B3LYP-D4/C-PCM with no outer waters gives [Hf(C6H5O)(OH)3(H2O)2](aq) (distorted octahedral, singlet, ligand bound by 1 phenolic O; ligand, in any protonation state: phenolate) a Hf–O(phenolic) bond length of 2.051 Å, a minimum Hf–OH bond distance of 2.016 Å, a longest Hf–O(hydroxo) distance of 2.029 Å, a shortest Hf–O(aqua) bond length of 2.343 Å and a greatest hafnium–oxygen bond length to an aqua ligand of 2.354 Å.